DFT results

Formula, Space group, Functional, Result
trigonal Ti7BeB8C2, P-3m1, DFT-r2SCAN, incompressibility 194 GPa
"Fm-3m KF(100) on Immm Li2PdO2(001), fit 2", -, r2SCAN+rVV10, work of separation (WoS) 0.866 J m-2; shortest interatomic distance across the interface 1.97 Å; interfacial dipole -2.01 eV
F-43m CuI(110) on I-42d CuAlTe2(110), -, r2SCAN+rVV10, work of separation (WoS) 0.723 J m-2; shortest interatomic distance across the interface 2.49 Å; interfacial dipole -0.279 eV
TiAl(101) on an AlF3(01−12) substrate, -, r2SCAN+rVV10, metal–substrate distance 1.60 Å